DFT results

Crystal; Space group; Method; Magnetization M [μB/atom]
Y₂C electride; R-3m; r²SCAN+rVV10; 0.1